{"formula": "La3Fe2B2N3", "sg": "I4/mmm", "case": "(100) surface, 7.3 Å film", "xc": "DFT (r2SCAN)", "surface energy [J/m²]": 1.48}
{"formula": "Mo4ReS9Te", "sg": "Cm", "case": "isolated sheet, 2-layer", "xc": "DFT (LDA)", "magnetic moment per atom [Bohr magnetons per atom]": 0.00}